Compound  Symmetry  Case  Functional  Remark  Result
hexagonal Ru (ruthenium)  P6<sub>3</sub>/mmc  [0001] tensile deformation with full transverse and shear relaxation  DFT (PBEsol)  not checked against measurements; in r2SCAN an instability sets in before the peak  engineering strain corresponding to the ideal tensile strength 17.5 %
non-crystalline Si<sub>3</sub>N<sub>4</sub> with 4.3 surface NH<sub>2</sub> and 4.3 surface NH per square nanometer  -  reaction N-H* + Mo(NMe2)4 → N-Mo(NMe2)3* + HNMe2 (Mo(NMe2)4 = tetrakis(dimethylamido)molybdenum), surface cell area 1.16 nm², p = 10 Pa  transition-state theory on ωB97M-V//r2SCAN+rVV10  r2SCAN+rVV10 missed its lab check on sticking probabilities; a structure isn't fully relaxed; its edge-sharing tetrahedra may be unusually reactive; one patch of a glass that a learned potential made; the slab has a lower form  log10(k<sub>rev</sub>/s⁻¹) at 250 °C 10.9
zinc-blende SiGe  F-43m  vacancy of Si next to interstitial H, an ordered alloy, charge -2, spin 1/2, about Cs symmetry, nucleus: Si with 4 Ge at 2.40 Å, 6.19 Å from the atom with the most spin, mean of 2 alike  HSE06 hybrid DFT  the isotropic part lacks core polarization  ²⁹Si isotropic hyperfine coupling constant -6.81 MHz; ²⁹Si anisotropic hyperfine parameter b (with A∥ = a + 2b) -0.97 MHz
individual Sc atom on free-standing graphene with a pore-6 defect (six atoms of one ring removed) and 6 O substitutionals on the rim sites  -  -  rev-vdW-DF2 on r2SCAN+rVV10 geometries  the same calculation in r2SCAN+rVV10 missed its lab check  binding energy at the most stable site, relative to the free atom (positive = bound) 1.86 eV; energy of the lowest-energy site referenced to the adatom on the pristine sheet -0.31 eV
aqueous cleavage of the Si-O bond of C8H24O4Si4 (SMILES C[Si]1(C)O[Si](C)(C)O[Si:1](C)(C)[O:2][Si](C)(C)O1, between its mapped atoms) by acid hydrolysis with H3O⁺  -  3 extra explicit H2O, [etchant] = 1 M, associative pathway  ωB97M-V/C-PCM//B3LYP-D4  this method missed its lab check; the change with temperature is unreliable; probably too high, as the hydronium must stay beside the bond  log₁₀(k<sub>TST</sub>/s⁻¹) per bond (80 °C, [etchant] = 1 M) -3.6; log₁₀(k<sub>TST</sub>/s⁻¹) per bond (160 °C, [etchant] = 1 M) -2.5
electron-induced ion-pair dissociation of gaseous MnH(CO)<sub>5</sub> into CO⁺ and MnH(CO)<sub>4</sub>⁻  -  -  B2GP-PLYP-D3(BJ)//ωB97X-D3(BJ)  not checked against measurements  thermochemical reaction threshold ΔE(0 K) 13.44 eV
InGaZnO<sub>4</sub> in a low-density amorphous state at 5.53 g/cm³  -  H atom (neighbours Zn at 1.66 Å (which has 4 O), In at 1.87 Å (4 O); nearest O at 2.50 and 2.51 Å) at interstitial H (charge -1; as H on metal; nearest metals Zn at 1.7 Å, In at 1.9 Å, Zn at 3.0 Å, Ga at 3.3 Å and Ga at 3.5 Å)  HSE06 on r2SCAN geometries  such values missed their lab check, which had only other elements; a learned potential made the glass; usually not the lowest form at this charge  ²H quadrupole coupling constant C_Q 0.066 MHz; electric field gradient asymmetry parameter 0.37
gaseous SnMe2(OMe)  -  name: methoxodimethyltin  binary-encounter-Bethe (BEB) theory on Hartree-Fock orbitals with an ωB97M-V threshold  not checked against measurements  electron-impact ionisation rate coefficient for Maxwellian electrons at kT = 2 eV 5.9e-16 m³/s; electron-impact ionisation rate coefficient for Maxwellian electrons at kT = 3 eV 3.6e-15 m³/s; electron-impact ionisation rate coefficient for Maxwellian electrons at kT = 5 eV 2.1e-14 m³/s; electron-impact ionisation rate coefficient for Maxwellian electrons at kT = 10 eV 1e-13 m³/s